{"compound": "Au2 S4 Si1 Zn1", "space_group": "Pmn2_1", "method": "PET-OMAD-S+D3(BJ) (machine-learned potential)", "remark": "without LO-TO splitting", "top zone-centre optical mode [cm^-1]": 530}
{"compound": "Ni2 Sb1 Sn1", "space_group": "P-6m2", "system": "ε_biax = +2.4% in the (0001) plane", "method": "hybrid DFT (HSE06)", "electronic density of states near the Fermi level (within about 0.2 eV) [states/eV per atom]": 0.372, "average Fermi velocity [10⁵ m/s]": 8.745}
{"compound": "Li1 Pd7", "space_group": "Fm-3m", "method": "PET-MAD-S 1.6 (machine-learned potential)", "formation enthalpy [eV atom⁻¹]": -0.2}
{"compound": "Hf3 N4 Ti1", "space_group": "Cmmm", "method": "DFT (PBEsol)", "formation enthalpy [eV atom⁻¹]": -1.9}